{"compound": "interstitial chlorine in low-density amorphous InGaZnO4 (4.75 g/cm³)", "system": "charge -1, as a chloride ion, with Cl bonded to In at 2.60 Å, Ga at 2.67 Å", "method": "DFT (r2SCAN)", "remark": "a learned potential made the glass", "highest harmonic wavenumber of the defect's atoms, with the host held [cm-1]": 212, "Bader charge of that Cl [e]": -0.68}
{"compound": "one added water molecule (whole or as two hydroxyls) in amorphous In-Zn oxide (In:Zn = 1:5)", "system": "charge 0, as two hydroxyls, with O bonded to Zn at 1.94 Å, Zn at 1.98 Å, Zn at 2.30 Å, and O bonded to Zn at 1.97 Å, Zn at 2.16 Å, Zn at 2.22 Å", "method": "DFT (r2SCAN)", "remark": "a learned potential made the glass", "highest harmonic wavenumber of the defect's atoms, with the host held [cm-1]": 3306, "mean Bader charge of that O [e]": -1.29}
{"compound": "Cl occupying the oxygen site in amorphous 2:3:1 In-Ga-Zn oxide", "system": "charge -1, as a chloride ion, with two electrons trapped near it, with Cl bonded to Ga at 2.50 Å, In at 2.59 Å, Ga at 2.59 Å, In at 2.66 Å", "method": "DFT (r2SCAN)", "remark": "a learned potential made the glass; in a larger cell the conduction band may take its electrons", "highest harmonic wavenumber of the defect's atoms, with the host held [cm-1]": 271, "Bader charge of that Cl [e]": -0.66}
{"compound": "interstitial F in amorphous Ga2O3", "system": "charge -1, as a fluoride ion, with F bonded to Ga at 1.96 Å, Ga at 2.24 Å", "method": "DFT (r2SCAN)", "remark": "a learned potential made the glass", "highest harmonic wavenumber of the defect's atoms, with the host held [cm-1]": 363, "Bader charge of that F [e]": -0.80}
{"compound": "F occupying the oxygen site in amorphous 1:1:2 In-Ga-Zn oxide", "system": "charge -1, as a fluoride ion, with two electrons trapped near it, with F bonded to Zn at 1.96 Å, In at 2.14 Å", "method": "DFT (r2SCAN)", "remark": "a learned potential made the glass", "highest harmonic wavenumber of the defect's atoms, with the host held [cm-1]": 413, "Bader charge of that F [e]": -0.80}
{"compound": "F interstitial in an amorphous In-Ga mixed oxide (In:Ga = 1:2 by moles of metal)", "system": "charge state -1, fluoride ion, F–In bond lengths 2.11 and 2.13 Å", "method": "DFT (r2SCAN)", "remark": "a learned potential made the glass", "highest harmonic wavenumber of the defect's atoms, with the host held [cm-1]": 390, "Bader charge of that F [e]": -0.77}
{"compound": "F interstitial in an amorphous In-Zn mixed oxide (In:Zn = 1:1 by moles of metal)", "system": "charge state -1, fluoride ion, bond lengths F–In 2.15 Å and F–Zn 2.22 Å", "method": "DFT (r2SCAN)", "remark": "a learned potential made the glass", "highest harmonic wavenumber of the defect's atoms, with the host held [cm-1]": 350, "Bader charge of that F [e]": -0.81}
{"compound": "nitrogen incorporated in place of oxygen in an amorphous In-Zn-O network (In-to-Zn ratio of 1 to 2)", "system": "charge -1, as a nitride ion, with N bonded to Zn at 1.91 Å, Zn at 1.97 Å, In at 2.05 Å, In at 2.30 Å", "method": "DFT (r2SCAN)", "remark": "a learned potential made the glass", "highest harmonic wavenumber of the defect's atoms, with the host held [cm-1]": 670, "Bader charge of that N [e]": -1.49}
{"compound": "nitrogen incorporated in place of oxygen in an amorphous In-Ga-O network (In-to-Ga ratio of 2 to 1)", "system": "charge -1, as a nitride ion, with N bonded to Ga at 1.89 Å, Ga at 1.92 Å, In at 2.04 Å", "method": "DFT (r2SCAN)", "remark": "a learned potential made the glass; in a larger cell the conduction band may take its electrons", "highest harmonic wavenumber of the defect's atoms, with the host held [cm-1]": 694, "Bader charge of that N [e]": -1.52}
{"compound": "Cl occupying the oxygen site in amorphous 1:3:6 In-Ga-Zn oxide", "system": "charge +1, as a chloride ion, with Cl bonded to Ga at 2.38 Å, Zn at 2.46 Å, Zn at 2.56 Å, Zn at 2.64 Å", "method": "DFT (r2SCAN)", "remark": "a learned potential made the glass", "highest harmonic wavenumber of the defect's atoms, with the host held [cm-1]": 270, "Bader charge of that Cl [e]": -0.66}
{"compound": "F interstitial defect in amorphous In2O3", "system": "charge: -1, species: fluoride, F neighbors: In 2.17 Å, In 2.26 Å, In 2.55 Å", "method": "DFT (r2SCAN)", "remark": "a learned potential made the glass", "highest harmonic wavenumber of the defect's atoms, with the host held [cm-1]": 343, "Bader charge of that F [e]": -0.80}
{"compound": "N occupying the oxygen site in amorphous 5:1:6 In-Ga-Zn oxide", "system": "charge -1, as a nitride ion, with N bonded to Ga at 1.84 Å, In at 2.11 Å, In at 2.13 Å", "method": "DFT (r2SCAN)", "remark": "a learned potential made the glass", "highest harmonic wavenumber of the defect's atoms, with the host held [cm-1]": 701, "Bader charge of that N [e]": -1.53}
{"compound": "F occupying the oxygen site in amorphous 3:1:1 In-Ga-Zn oxide", "system": "charge -1, as a fluoride ion, with two electrons trapped near it, with F bonded to Zn at 2.02 Å, In at 2.11 Å", "method": "DFT (r2SCAN)", "remark": "a learned potential made the glass; in a larger cell the conduction band may take its electrons", "highest harmonic wavenumber of the defect's atoms, with the host held [cm-1]": 422, "Bader charge of that F [e]": -0.81}
{"compound": "N occupying the oxygen site in amorphous 3:2:1 In-Ga-Zn oxide", "system": "charge -1, as a nitride ion, with N bonded to Ga at 1.85 Å, Zn at 1.96 Å, Zn at 1.97 Å, In at 2.06 Å", "method": "DFT (r2SCAN)", "remark": "a learned potential made the glass", "highest harmonic wavenumber of the defect's atoms, with the host held [cm-1]": 748, "Bader charge of that N [e]": -1.54}
{"compound": "fluorine incorporated in place of oxygen in an amorphous In-Ga-O network (In-to-Ga ratio of 1 to 5)", "system": "charge state +1, fluoride ion, bond lengths F–Ga 1.98 Å and F–In 2.18 Å", "method": "DFT (r2SCAN)", "remark": "a learned potential made the glass", "highest harmonic wavenumber of the defect's atoms, with the host held [cm-1]": 415, "Bader charge of that F [e]": -0.80}
{"compound": "oxygen interstitial defect in amorphous In-Ga-Zn oxide of metal composition In:Ga:Zn = 1:1:4", "system": "charge -2, as an oxide ion, with O bonded to Zn at 1.97 Å, Zn at 2.03 Å, In at 2.20 Å, Zn at 2.29 Å", "method": "DFT (r2SCAN)", "remark": "a learned potential made the glass", "highest harmonic wavenumber of the defect's atoms, with the host held [cm-1]": 510, "Bader charge of that O [e]": -1.27}
{"compound": "F occupying the oxygen site in amorphous 1:4:1 In-Ga-Zn oxide", "system": "charge -1, as a fluoride ion, with two electrons trapped near it, with F bonded to Ga at 1.86 Å, Ga at 2.03 Å", "method": "DFT (r2SCAN)", "remark": "a learned potential made the glass", "highest harmonic wavenumber of the defect's atoms, with the host held [cm-1]": 496, "Bader charge of that F [e]": -0.80}
{"compound": "N on O's site in amorphous In-Ga-Zn oxide (In:Ga:Zn = 2:1:1)", "system": "charge -1, as a nitride ion, with N bonded to Ga at 1.83 Å, Ga at 1.86 Å, Zn at 1.99 Å, In at 2.08 Å", "method": "DFT (r2SCAN)", "remark": "a learned potential made the glass", "highest harmonic wavenumber of the defect's atoms, with the host held [cm-1]": 805, "Bader charge of that N [e]": -1.60}
{"compound": "interstitial F in amorphous Ga-Zn oxide (Ga:Zn = 5:1)", "system": "charge -1, as a fluoride ion, with F bonded to Ga at 1.95 Å, Ga at 2.09 Å", "method": "DFT (r2SCAN)", "remark": "a learned potential made the glass", "highest harmonic wavenumber of the defect's atoms, with the host held [cm-1]": 414, "Bader charge of that F [e]": -0.81}
{"compound": "interstitial Cl in amorphous In-Ga-Zn oxide (In:Ga:Zn = 1:2:1)", "system": "charge -1, as a chloride ion, with Cl bonded to Zn at 2.31 Å, In at 2.96 Å, In at 2.99 Å", "method": "DFT (r2SCAN)", "remark": "a learned potential made the glass", "highest harmonic wavenumber of the defect's atoms, with the host held [cm-1]": 245, "Bader charge of that Cl [e]": -0.70}
{"compound": "fluorine incorporated in place of oxygen in an amorphous In-Ga-O network (In-to-Ga ratio of 1 to 1)", "system": "charge state +1, fluoride ion, bond lengths F–Ga 1.90 Å and F–In 2.25 Å", "method": "DFT (r2SCAN)", "remark": "a learned potential made the glass", "highest harmonic wavenumber of the defect's atoms, with the host held [cm-1]": 434, "Bader charge of that F [e]": -0.80}